First-principles data

When orthorhombic CsRbTlSb (Imm2) is calculated with r2SCAN, the computed band gap Eg is 0.19 eV.
We ran PBEsol on trigonal Co3AuSn2 (P-3m1) and found that its computed band gap Eg is 0.00 eV.
We ran PET-OMat-S (machine-learned potential) on neutral hydrogen in an interstitial position in tetragonal LaRh2ZnSi (P4/nmm) (30-atom supercell, elemental reference states) and found that its E_form is 0.10 eV.
We ran LDA on a sheet of Hf2PtSe4Te2 (Cm) (2 layers) (remark: doubtful) and found that its electron affinity χ is 4.81 eV.